First-principles data

BaGa(BO₃)F₂ (space group P6₃/m, #176), point defect Ni_B by r²SCAN, against HSE06's band edges => donor ionisation energy (EC − ED) 5.32 eV, acceptor transition level relative to the valence band maximum 3.39 eV, depth of the defect's deepest level from the nearer band edge 3.39 eV, defect luminescence band maximum 2.49 eV, classical barrier for nonradiative carrier capture 1.17 eV
Ruddlesden-Popper Sr₄Fe₃O₁₀ by r2SCAN meta-GGA (remark: the magnetic order is undecided) => net magnetic moment μ 0.69 Bohr magnetons per atom
Ga₂Si₂O₇ (space group P2₁/c, #14) by HSE06 hybrid DFT => smallest HSE06 direct gap between the first and second conduction bands near the band edge (up to 5 eV) 1.90 eV
Hf₂ZrGe₂ (space group P4/mbm, #127) by r2SCAN meta-GGA => enthalpy of formation -0.79 eV/atom